First-principles data

With GGA-PBEsol, we obtain for Zr3Sn (space group Cmcm) an average linear CTE at room temperature from full quasi-harmonic PBEsol calculations of 8.7 10⁻⁶/K and a PBEsol percentage of the other modes' thermal expansion cancelled at room temperature by phonons that stiffen on expansion of 0.0 %.

Calculations on Pr2MgAu5Hg2 (space group R-3m) with GGA-PBEsol yield an average linear CTE at room temperature from full quasi-harmonic PBEsol calculations of 23.6 10⁻⁶/K, a PBEsol percentage of the other modes' thermal expansion cancelled at room temperature by phonons that stiffen on expansion of 0.0 % and a PBEsol thermal expansion mismatch with 21 × 10⁻⁶/K (average linear coefficient at room temperature) of 2.4 10⁻⁶/K.

With GGA-PBEsol, we obtain for LaNiGe (space group P213) an average linear CTE at room temperature from full quasi-harmonic PBEsol calculations of 9.4 10⁻⁶/K and a PBEsol percentage of the other modes' thermal expansion cancelled at room temperature by phonons that stiffen on expansion of 0.0 %.

With GGA-PBEsol, we obtain for nickel hydride (NiH) (space group P63/mmc) an average linear CTE at room temperature from full quasi-harmonic PBEsol calculations of 19.9 10⁻⁶/K and a PBEsol percentage of the other modes' thermal expansion cancelled at room temperature by phonons that stiffen on expansion of 0.0 %.